First-principles data

compound & space group & system & method & surface energy per unit area [J/m²] \\
\hline
(010) monoclinic Hg$_{2}$WO$_{4}$ surface & C2/c & - & r2SCAN+U & 0.23 \\
Y3Cu2Al7 & R-3m & (10-11) surface & DFT (r2SCAN) & 1.42 \\
(111) orthorhombic Fe$_{3}$Pd$_{13}$ surface & Amm2 & - & DFT (r2SCAN) & 1.55 \\
(111) orthorhombic Sr$_{3}$UN$_{4}$ surface & Fmm2 & - & DFT (r2SCAN) & 0.87 \\
Mn2Co3Si & Cmmm & (010) surface & DFT (r2SCAN) & 2.05 \\
TaW7 & P4/mmm & (101) surface & r2SCAN+rVV10 & 4.24 \\
(100) cubic Nb$_{11}$W$_{5}$ surface & Pm-3m & - & DFT (r2SCAN) & 3.02 \\
(001) tetragonal BaHg$_{2}$Sn$_{2}$ surface & P4/nmm & - & DFT (r2SCAN) & 0.45 \\
(100) cubic ScZr$_{3}$N$_{4}$ surface & Pm-3m & - & DFT (r2SCAN) & 1.54 \\
(110) orthorhombic Ga$_{3}$AlN$_{4}$ surface & Pmn2$_{1}$ & - & DFT (r2SCAN) & 1.98 \\
(114) tetragonal La$_{3}$ZrPd$_{12}$ surface & P4/mmm & - & DFT (r2SCAN) & 1.34 \\
(001) double perovskite Sr$_{2}$InNbO$_{6}$ surface & P2$_{1}$/c & - & DFT (r2SCAN) & 1.21 \\